Computed values

Task: estimate the PBEsol ΔSCF on r2SCAN geometries result for a defect pair of an interstitial Na atom and a Hf dopant on a Si site in quartz (SiO₂) (space group P3₂21) (charge +1, atom: Na with 6 O at 2.23 to 2.48 Å and 2 Si at 2.81 to 2.87 Å, part of the defect) (remark: such values missed their lab check, which had only other elements).
Answer: Na 1s XPS chemical shift vs. interstitial Na (q = +1) -0.01 eV